Calculated properties

compound & symmetry & functional & E$_{form}$ [eV/atom] \\
\hline
ordered Ti$_{0.75}$Zr$_{0.25}$Ru & C2/m & MACE-MPA-0 (machine-learned potential) & -0.69 \\